Compound  Case  Method  Remark  Result
bare W(110) slab  surface W atom (bonded to H and 10 W; level with the adsorbate-free surface's top heavy atom; one of 2 alike) beside the adsorbed product of the step N2H4 → NHNH2* + H* (N2H4 dissociates at a bond to H), coverage 0.88 per nm²  r2SCAN ΔSCF on r2SCAN+rVV10 geometries  its lab check passed, but had no case like this; the product may have lower forms  core-level W 4f7/2 binding energy (from the Fermi level, calibrated to one measured line) 31.16 eV; core-level W 4f7/2 binding-energy shift (relative to the substrate's own line) -0.23 eV; initial-state part of the W 4f7/2 shift (relative to the substrate's own line) -0.04 eV; final-state (screening) part of the W 4f7/2 shift (relative to the substrate's own line) -0.19 eV
clean α-Al2O3(0001) slab  W atom (in Cl2OW; bonded to O and 2 Cl, and to 2 O of the surface) of reacted WOCl4 (split into Cl2OW (on Al and O) and 2 × Cl (on Al)), coverage 0.73 per nm²  HSE06 ΔSCF on r2SCAN+rVV10 geometries  its lab check passed, but had no case like this; its calibration, in a metal, may not carry over; other products may be lower; less sure, as electrons probably drifted into a level that the hole pulls down; less sure for a transition metal in a compound  core-level W 4f7/2 binding energy (from the vacuum level of the adsorbate-free surface, calibrated to one measured line) 41.12 eV
amorphous Al2O3 film with W(110) top and bottom electrodes and 6.2 × 10¹⁴ cm⁻² of extra oxygen  added W atom (bonded to 5 O at 1.88 to 2.53 Å and 1 W at 2.69 Å; 2.4 Å into the amorphous Al2O3 from the electrode's outer plane) at W on Al's site (2.4 Å into the amorphous Al2O3 from the electrode's outer plane) in a stack  r2SCAN ΔSCF  atoms' shifts narrowly missed their lab check; one small model of the interface; the stack has a lower, rebuilt form; includes a wider rearrangement of the stack; a final state screened by an electron from the metal, up to 1 eV under the poorly screened one  core-level W 4f7/2 binding energy (from the Fermi level, calibrated to one measured line) 32.54 eV; core-level W 4f binding-energy shift (relative to the mean line inside the electrode without the defect) 1.43 eV